First-principles data

formula & system & method & remark & barrier to the wall stepping through the defect in the more favorable direction [eV] & harder-direction activation barrier for a domain-wall step across the defect [eV] & E$_a$ for domain-wall motion past the defect (overall, easy direction) [eV] & highest overall energy barrier for domain-wall motion past the defect in the harder direction [eV] & E$_b$ of the pristine domain wall (same wall area) [eV] \\
\hline
a vacancy of O at the 180° domain wall on (010) in polar orthorhombic (Pca21) Hf0.5Zr0.5O2 & with the tetragonal pattern kept and the polar layers in register, cations ordered in planes that alternate along c, at +1% biaxial strain across the polar axis, charge 0, defect at (0.25, 0.75, 0.25) of the non-polar parent's cell, 3-fold O site, one defect per 53 Å² of wall, wall moving with oxygen staying in its cation tetrahedron & r2SCAN+rVV10 & not checked against measurements & 0.053 & 0.064 & 0.257 & 0.280 & 0.187 \\